Calculated properties

HSE06 hybrid DFT run on N_O accompanied by added F near the interface of an a-SiO₂ layer on a-InGaZnO₄ (model #2), 6.4 Å into the amorphous InGaZnO4 from interface 1 (remark: one site in one model) finished: net spin magnetic moment in charge state +1 = 1 μB, maximum Hirshfeld spin moment on a single atom (N), charge state +1 = 0.65 μB
HSE06 hybrid DFT run on Si dangling bond (backed by three Si) near the interface of HfO2/nitrided SiO2 on Si(001), 1.1 Å into the Si from interface 1, the upper (001) face of Si against SiO2 (remark: one site in one model) finished: net spin magnetic moment in charge state -1 = 0.00 μB, closest-neighbor bond length of the Si atom, to another Si, charge state -1 = 2.313 Å, intrinsic atomic orbital charge, Si atom, q = -1 = -0.17 e
HSE06 hybrid DFT run on interstitial oxygen near the interface between amorphous Al₂O₃ and the underlying amorphous InGaZn₄O₇, 0.6 Å into the amorphous InGaZn4O7 from interface 2, bonded to 1 In + 1 O + 1 Zn at charge 0, bonded to 1 Al + 2 In + 1 Zn at charge -2 (remark: one site in one model) finished: net spin magnetic moment in charge state 0 = 0.00 μB, closest-neighbor bond length of the O atom, to another O, charge state 0 = 1.459 Å, intrinsic atomic orbital charge, O atom, q = 0 = -0.55 e
HSE06 hybrid DFT run on O interstitial close to the Si(001)/Si₄O₅N₂ interface, 0.8 Å into the Si from interface 2, bonded to 2 Si at charge 0 (remark: one site in one model) finished: net spin magnetic moment in charge state 0 = 0.00 μB, nearest-neighbour distance of the O atom (O–Si), q = 0 = 1.601 Å, intrinsic atomic orbital charge, O atom, q = 0 = -0.90 e
HSE06 hybrid DFT run on O vacancy with added Se near the amorphous Al₂O₃/amorphous InGaZnO₄ interface, 0.6 Å into the amorphous Al2O3 from interface 1 (remark: one site in one model) finished: net spin magnetic moment in charge state +3 = 1 μB, nearest-neighbour distance of the Se atom (Se–O), q = +3 = 1.821 Å, intrinsic atomic orbital charge, Se atom, q = +3 = 0.61 e, maximum Hirshfeld spin moment on a single atom (Se), charge state +3 = 0.59 μB
HSE06 hybrid DFT run on an O vacancy near the interface of Al2O3 on Ge(001), 1.4 Å into the amorphous Al2O3 from interface 1, the upper (001) face of Ge against Al2O3, at a site bonded to 1 Al + 1 Ge (remark: one site in one model) finished: net spin magnetic moment in charge state 0 = 0.00 μB, shortest Ge-Al distance across the vacancy in charge state 0 = 4.76 Å
HSE06 hybrid DFT run on Bi substituting for S in free-standing monolayer 1T-HfS₂ (remark: such sites, shapes and spins missed their lab check) finished: net magnetic moment from spin at q = +2 = 1 μB, nearest-neighbour Bi–S distance in charge state +2 = 2.68 Å, q_Bader(Bi), charge state +2 = 0.25 e, net magnetic moment from spin at q = +1 = 2 μB, nearest-neighbour Bi–Hf distance in charge state +1 = 3.24 Å, q_Bader(Bi), charge state +1 = -0.18 e
HSE06 hybrid DFT run on V_O near the SiO₂/4H-SiC(112̄0) interface, 4.7 Å into the amorphous SiO2 from interface 2, at a site bonded to 2 Si (remark: one site in one model) finished: net spin magnetic moment in charge state 0 = 0.00 μB, minimum silicon–silicon separation across the vacancy in the 0 charge state = 2.43 Å
HSE06 hybrid DFT run on N vacancy with added 2 H near the interface of Si3N4 on Si(001), 0.1 Å into the Si from interface 1 (remark: one site in one model) finished: net spin magnetic moment in charge state +1 = 0.00 μB
rev-vdW-DF2 on r²SCAN+rVV10 geometries run on Br/1H-WS₂ (one Br atom, free-standing monolayer, one top-side V_S), where it lands from above finished: total spin magnetic moment = 1 μB
HSE06 hybrid DFT run on H at an interstitial site near the interface between (0001)-oriented 4H-SiC and its Al₂O₃ overlayer, 2.5 Å into the 4H-SiC from interface 1, the Si face, (0001), of 4H-SiC against Al2O3, bonded to 1 C + 1 Si at charge +1, bonded to 3 Si at charge -1 (remark: one site in one model) finished: net spin magnetic moment in charge state -1 = 0.00 μB, nearest-neighbour distance of the H atom (H–Si), q = -1 = 1.734 Å, intrinsic atomic orbital charge, H atom, q = -1 = -0.29 e
HSE06 hybrid DFT run on Ru on W's site beside a vacancy of Se in free-standing monolayer 2H-WSe2 (remark: such sites, shapes and spins missed their lab check) finished: net magnetic moment from spin at q = +1 = 1 μB, nearest-neighbour Ru–Se distance in charge state +1 = 2.44 Å, q_Bader(Ru), charge state +1 = 0.14 e, net magnetic moment from spin at q = 0 = 0.0 μB, nearest-neighbour Ru–Se distance in charge state 0 = 2.43 Å, q_Bader(Ru), charge state 0 = 0.17 e
HSE06 hybrid DFT run on Ga vacancy with added 3 H near the interface of amorphous Al₂O₃ on amorphous InGa₃Zn₂O₈, 2.2 Å into the amorphous InGa3Zn2O8 from interface 1 (remark: one site in one model) finished: net spin magnetic moment in charge state +1 = 1 μB, maximum Hirshfeld spin moment on a single atom (O), charge state +1 = 0.59 μB
HSE06 hybrid DFT run on N vacancy near the SiO₂/Si₃N₄ interface, 6.2 Å into the amorphous Si3N4 from interface 2, at a site bonded to 3 Si (remark: one site in one model) finished: net spin magnetic moment in charge state -3 = 0.00 μB, minimum silicon–silicon separation across the vacancy in the -3 charge state = 2.53 Å
HSE06 hybrid DFT run on Si dangling bond (backed by two O and one Si) with added OH near the interface of SiO2 on Si(110), 1.4 Å into the amorphous SiO2 from interface 1 (remark: one site in one model) finished: net spin magnetic moment in charge state 0 = 0.00 μB
HSE06 hybrid DFT run on O vacancy near the monoclinic-HfO₂(001)/amorphous-SiO₂ interface, 3.4 Å into the amorphous SiO2 from interface 1, at a site bonded to 2 Si (remark: one site in one model) finished: net spin magnetic moment in charge state +2 = 0.00 μB, minimum silicon–silicon separation across the vacancy in the +2 charge state = 5.83 Å
HSE06 hybrid DFT run on substrate-free 1L 2H-WS₂ with one F adatom (remark: such sites, shapes and spins missed their lab check) finished: net magnetic moment from spin at q = +1 = 0.0 μB, nearest-neighbour F–S distance in charge state +1 = 1.58 Å, F height above the top atomic layer in charge state +1 = 1.40 Å, q_Bader(F), charge state +1 = -0.67 e, net magnetic moment from spin at q = 0 = 1 μB, nearest-neighbour F–S distance in charge state 0 = 1.86 Å
HSE06 hybrid DFT run on an adatom of W on free-standing monolayer 2H-MoS2 (remark: the same atoms are lower as another defect; the spin is unsure; such sites, shapes and spins missed their lab check) finished: net magnetic moment from spin at q = +1 = 1 μB
HSE06 hybrid DFT run on V_O near the orthorhombic Hf₀.₅Zr₀.₅O₂(100)/amorphous SiO₂ interface, 0.3 Å into the orthorhombic Hf0.5Zr0.5O2 from interface 2, at a site bonded to 1 Hf + 1 Si + 1 Zr (remark: one site in one model; the defect moves or rebonds away from this site) finished: net spin magnetic moment in charge state +1 = 1 μB, shortest Si-Hf distance across the vacancy in charge state +1 = 3.37 Å, maximum Hirshfeld spin moment on a single atom (Zr), charge state +1 = 0.34 μB
HSE06 hybrid DFT run on W replacing Ga, plus added H, near the interface of an amorphous HfO₂ layer on amorphous InGaZnO₄, 2.8 Å into the amorphous InGaZnO4 from interface 1 (remark: one site in one model) finished: net spin magnetic moment in charge state +4 = 0.00 μB
HSE06 hybrid DFT run on single Ag atom adsorbed on a suspended h-BN monolayer (remark: such sites, shapes and spins missed their lab check) finished: net magnetic moment from spin at q = +1 = 0.0 μB, nearest-neighbour Ag–N distance in charge state +1 = 2.59 Å, q_Bader(Ag), charge state +1 = 0.75 e, net magnetic moment from spin at q = 0 = 1 μB, nearest-neighbour Ag–B distance in charge state 0 = 3.95 Å, q_Bader(Ag), charge state 0 = 0.02 e
HSE06 hybrid DFT run on substrate-free 1L 2H-MoTe₂ with one N adatom (remark: the same atoms are lower as another defect; such sites, shapes and spins missed their lab check) finished: net magnetic moment from spin at q = +2 = 1 μB, nearest-neighbour N–Mo distance in charge state +2 = 2.05 Å, N height above the top atomic layer in charge state +2 = 0.09 Å, q_Bader(N), charge state +2 = -1.35 e, net magnetic moment from spin at q = +1 = 2 μB, nearest-neighbour N–Mo distance in charge state +1 = 2.08 Å
HSE06 hybrid DFT run on H_i near the SiO₂/GaN interface, both polar faces of GaN, 2.2 Å into the GaN from interface 2, the N face, (000-1), of GaN against SiO2, bonded to 1 N at charge +1, bonded to 3 Ga at charge -1 (remark: one site in one model) finished: net spin magnetic moment in charge state -1 = 0.00 μB, nearest-neighbour distance of the H atom (H–Ga), q = -1 = 1.744 Å, intrinsic atomic orbital charge, H atom, q = -1 = -0.23 e
HSE06 hybrid DFT run on interstitial H near the interface of pseudomorphic Si₀.₅Ge₀.₅ on Si(001), 4.2 Å into the Si0.5Ge0.5 from interface 1, bonded to 2 Si at charge +1, bonded to 1 Si at charge -1 (remark: one site in one model) finished: net spin magnetic moment in charge state -1 = 0.00 μB, nearest-neighbour distance of the H atom (H–Si), q = -1 = 1.624 Å, intrinsic atomic orbital charge, H atom, q = -1 = -0.22 e